Calculated properties

Q: What does r2SCAN (on a learned potential's structures, which DFT didn't relax again where its forces were small, with any size correction from that potential's own relaxations) give for BaTe2O6 [Cmcm]?
A: The migration energy Em of Cu_i along the easiest route is 0.261 eV.